Task: estimate the DFT (LDA) result for Ga2GeTe (I-42d, no. 122).
Answer: elastic tensor component C33 88.67 GPa, elastic tensor component C44 41.68 GPa, VRH Poisson's ratio 0.252, isotropic aggregate VP 4.257 km s⁻¹, polycrystalline shear wave velocity 2.450 km s⁻¹ and elastic-constant Debye temperature TD 274.9 K

Task: estimate the DFT-PBEsol result for Ag8SeF6 (R-3, no. 148).
Answer: elastic tensor component C33 98.43 GPa, elastic tensor component C44 22.82 GPa, VRH Poisson's ratio 0.378, isotropic aggregate VP 2.658 km s⁻¹, polycrystalline shear wave velocity 1.176 km s⁻¹ and elastic-constant Debye temperature TD 159.9 K

Task: estimate the DFT (LDA) result for Ag2HfP2 (silver hafnium phosphide) (P-3m1, no. 164).
Answer: elastic tensor component C33 163.5 GPa, elastic tensor component C44 76.76 GPa, VRH Poisson's ratio 0.317, isotropic aggregate VP 4.807 km s⁻¹, polycrystalline shear wave velocity 2.487 km s⁻¹ and elastic-constant Debye temperature TD 320.3 K

Task: estimate the rVV10 result for Sc4Te3 (scandium telluride) (R-3m, no. 166).
Answer: elastic tensor component C33 89.88 GPa, elastic tensor component C44 40.30 GPa, VRH Poisson's ratio 0.283, isotropic aggregate VP 4.392 km s⁻¹, polycrystalline shear wave velocity 2.416 km s⁻¹ and elastic-constant Debye temperature TD 268.9 K